Simulation summary

We ran DFT (LDA) on monoclinic RbK3Ga4H4 in Pm (remark: doubtful: it includes the strain energy of another functional's geometry) and found that its mixing energy relative to KGaH and RbGaH in the R-3m structure is 2.067 meV per atom.